{"compound": "the aqueous cleavage of the Si-C bond of SiF3-CH2F (a cluster model of a low-k film, as made or after a plasma) by F⁻", "system": "3 further explicit waters, etchant at 1 mol/L, associative path", "method": "DLPNO-CCSD(T)/CBS//B3LYP-D4 plus ωB97M-V/SMD solvation", "remark": "this method missed its lab check; the change with temperature is unreliable", "log10 of the per-bond transition state theory rate in s⁻¹ at 80 °C in 1 M etchant": -6.4}
{"compound": "wet-etch reaction in which liquid water breaks the Si-Si bond of silicon modeled as a SiF3-SiH2SiH3 cluster", "system": "3 further explicit waters, in pure water, associative path", "method": "DLPNO-CCSD(T)/CBS//B3LYP-D4 plus ωB97M-V/SMD solvation", "remark": "this method missed its lab check; the change with temperature is unreliable", "log10 of the reaction rate per bond in 1/s from the Eyring equation for pure water at 80 °C": -3.4, "log10 of the reaction rate per bond in 1/s from the Eyring equation for pure water at 160 °C": -1.9}
{"compound": "aqueous cleavage of the Si-H bond of SiH(NH2)2-H (a cluster model of hydrogen-rich nitride or polysilazane) by F⁻", "system": "3 further explicit waters, etchant at 1 mol/L, associative path", "method": "LC-ωPBE-D3(BJ)/SMD//B3LYP-D4", "remark": "this method missed its lab check; the change with temperature is unreliable", "log10 of the per-bond transition state theory rate in s⁻¹ at 80 °C in 1 M etchant": -1.6}
{"compound": "aqueous cleavage of the Ga-O bond of Ga(OH)2(H2O)-OZn(OH)(H2O)2 (a cluster model of an oxide of In, Ga, Zn or Sn, such as IGZO or ITO) by acid hydrolysis with H3O⁺", "system": "3 further explicit waters, etchant at 1 mol/L, hydrolysis", "method": "ωB97M-V/SMD//B3LYP-D4", "remark": "this method missed its lab check; the change with temperature is unreliable; the metal has fewer neighbors than in many solids, so may react far more easily than its film; the metal may hold too few waters; ωB97M-V's barriers on metals are below measured ones; forms with a further bridge, which can be much lower, were left out", "log10 of the per-bond transition state theory rate in s⁻¹ at 80 °C in 1 M etchant": 2.9, "log10 of the per-bond transition state theory rate in s⁻¹ at 160 °C in 1 M etchant": 4.7}
{"compound": "H3O⁺-assisted cleavage of the Si–N bond of Si(NH2)(OH)2-NHSiH3 (a Si3N4 model cluster) by H3PO4 in water", "system": "3 further explicit waters, etchant at 1 mol/L, its parts already together, associative path", "method": "LC-ωPBE-D3(BJ)/SMD//B3LYP-D4", "remark": "this method missed its lab check; the change with temperature is unreliable; probably overstates the barrier, as another protonated group would leave first; ωB97M-V's Si-N barriers are far below those from measured etch rates", "log10 of the pseudo-first-order Eyring rate constant per bond in s⁻¹ at 80 °C and 1 mol/L preassociated etchant": 9.9, "log10 of the pseudo-first-order Eyring rate constant per bond in s⁻¹ at 160 °C and 1 mol/L preassociated etchant": 10.5}
{"compound": "SiF3-C6H5 cluster (modelling a low-k film, as deposited or after a plasma) undergoing H3O⁺-assisted hydrolysis of its Si-C bond in water", "system": "3 further explicit waters, etchant at 1 mol/L, associative path", "method": "r2SCAN-D4/SMD//B3LYP-D4", "remark": "this method missed its lab check; the change with temperature is unreliable; probably too high, as the hydronium must stay beside the bond", "log10 of the per-bond transition state theory rate in s⁻¹ at 80 °C in 1 M etchant": -7.5, "log10 of the per-bond transition state theory rate in s⁻¹ at 160 °C in 1 M etchant": -5.7}
{"compound": "the aqueous cleavage of the Si-N bond of SiF3-N(SiH3)2 (a cluster model of silicon nitride) by HF", "system": "no further explicit waters, etchant at 1 mol/L, associative path", "method": "DLPNO-CCSD(T)/CBS//B3LYP-D4 plus ωB97M-V/SMD solvation", "remark": "this method missed its lab check; the change with temperature is unreliable; ωB97M-V's Si-N barriers are far below those from measured etch rates", "log10 of the per-bond transition state theory rate in s⁻¹ at 80 °C in 1 M etchant": -4.0}
{"compound": "the aqueous cleavage of the Sc-O bond of ScF2(H2O)-OSc(OH)2(H2O) (a cluster model of Sc2O3) by HF2⁻", "system": "3 further explicit waters, etchant at 1 mol/L, a path on which the metal first binds the new group", "method": "r2SCAN-D4/SMD//B3LYP-D4", "remark": "this method missed its lab check; the change with temperature is unreliable; the metal has fewer neighbors than in many solids, so may react far more easily than its film; the metal may hold too few waters; ωB97M-V's barriers on metals are below measured ones; forms with a further bridge, which can be much lower, were left out", "log10 of the per-bond transition state theory rate in s⁻¹ at 80 °C in 1 M etchant": 8.1}
{"compound": "the aqueous oxidation of the Si-Si bond of SiH-Si at a corner of a ten-atom cage cut from silicon and capped with H, as on a (111) face (a cluster model of silicon) by H2O2 with F⁻", "system": "3 further explicit waters, etchant at 1 mol/L, its parts already together, multistep oxidation", "method": "LC-ωPBE-D3(BJ)/SMD//B3LYP-D4", "remark": "this method missed its lab check; the change with temperature is unreliable", "log10 of the pseudo-first-order Eyring rate constant per bond in s⁻¹ at 80 °C and 1 mol/L preassociated etchant": -8.0}
{"compound": "the aqueous oxidation of the Si-Ge bond of SiH2(GeH3)-GeH3 (a cluster model of SiGe) by H2O2", "system": "no further explicit waters, etchant at 1 mol/L, one-step oxidation", "method": "ωB97M-V/C-PCM//B3LYP-D4", "remark": "this method missed its lab check; the change with temperature is unreliable; ωB97M-V's barriers for Ge and SiGe are far above those from measured etch rates", "log10 of the per-bond transition state theory rate in s⁻¹ at 80 °C in 1 M etchant": -13.9}
{"compound": "the aqueous cleavage of the Si-Ge bond of Si(OH)3-GeH3 (a cluster model of SiGe) by HF2⁻ with NH4⁺", "system": "3 further explicit waters, etchant at 1 mol/L, its parts already together, associative path", "method": "ωB97M-V/C-PCM//B3LYP-D4", "remark": "this method missed its lab check; the change with temperature is unreliable; ωB97M-V's barriers for Ge and SiGe are far above those from measured etch rates", "log10 of the pseudo-first-order Eyring rate constant per bond in s⁻¹ at 80 °C and 1 mol/L preassociated etchant": 3.9}
{"compound": "breaking of the Si-N bond by HF2⁻(aq) in SiN_x modeled as the cluster Si(OH)3-NH2", "system": "2 further explicit waters, etchant at 1 mol/L, associative path", "method": "ωB97M-V/C-PCM//B3LYP-D4", "remark": "this method missed its lab check; the change with temperature is unreliable; ωB97M-V's Si-N barriers are far below those from measured etch rates", "log10 of the per-bond transition state theory rate in s⁻¹ at 80 °C in 1 M etchant": 4.5}
{"compound": "H2C2O4-mediated scission of the Ge–O bond of the GeO2 cluster model Ge(OH)3-OGe(OH)3 in water", "system": "3 further explicit waters, etchant at 1 mol/L, associative path", "method": "LC-ωPBE-D3(BJ)/SMD//B3LYP-D4", "remark": "this method missed its lab check; the change with temperature is unreliable", "log10 of the per-bond transition state theory rate in s⁻¹ at 80 °C in 1 M etchant": 2.0}
{"compound": "GeH2(GeH3)-H + H2O2 + NH3 in water, oxidation at the Ge-H bond (cluster model of germanium)", "system": "3 further explicit waters, etchant at 1 mol/L, its parts already together, one-step oxidation", "method": "r2SCAN-D4/SMD//B3LYP-D4", "remark": "this method missed its lab check; the change with temperature is unreliable; B3LYP-D4 and ωB97M-V disagree, so the saddle may be misplaced; ωB97M-V's barriers for Ge and SiGe are far above those from measured etch rates", "log10 of the pseudo-first-order Eyring rate constant per bond in s⁻¹ at 80 °C and 1 mol/L preassociated etchant": -2.8}
{"compound": "Si-O bond-cleavage reaction of Si((CH2)3NH2)(OH)2-OSiH3 with H3PO4 in aqueous medium (cluster model of low-k film or silane monolayer)", "system": "3 further explicit waters, etchant at 1 mol/L, associative path", "method": "LC-ωPBE-D3(BJ)/SMD//B3LYP-D4", "remark": "this method missed its lab check; the change with temperature is unreliable", "log10 of the per-bond transition state theory rate in s⁻¹ at 80 °C in 1 M etchant": 5.6, "log10 of the per-bond transition state theory rate in s⁻¹ at 160 °C in 1 M etchant": 5.9}
{"compound": "HCl attack on a GaCl2(H2O)-SbH2 cluster representing GaSb with Ga–Sb bond rupture in aqueous medium", "system": "3 further explicit waters, etchant at 1 mol/L, its parts already together, a path on which the metal first binds the new group", "method": "PBE0-D3(BJ)/SMD//B3LYP-D4", "remark": "this method missed its lab check; the change with temperature is unreliable; the metal has fewer neighbors than in many solids, so may react far more easily than its film; the metal may hold too few waters; ωB97M-V's barriers on metals are below measured ones", "log10 of the pseudo-first-order Eyring rate constant per bond in s⁻¹ at 80 °C and 1 mol/L preassociated etchant": 2.9}